crystal; symmetry; system; theory; result
WSiC2; P63mc; -; PBEsol; density of states N(E) averaged over approximately E_F ± 0.2 eV 0.363 states/eV per atom
SrZn2Ge2 (strontium zinc germanide); No. 139; pressure: 1.5 GPa; PBE; density of states N(E) averaged over approximately E_F ± 0.2 eV 0.234 states/eV per atom
V2O3 (vanadium oxide); No. 166; biaxial ε_∥ = -1.6%, (0001) plane; PBE; density of states N(E) averaged over approximately E_F ± 0.2 eV 0.438 states/eV per atom
CoCu3 intermetallic; No. 65; -; PBEsol; "density of states N(E) averaged over approximately E_F ± 0.2 eV 0.680 states/eV per atom; spin polarization around the Fermi energy -47.96 %; modulus of rigidity (Hill average) 70.51 GPa; isotropic Young's modulus in the Voigt–Reuss–Hill (VRH) scheme 187.1 GPa; largest single-site spin moment (m_max) 1.321 μB; ν (Hill average) 0.327"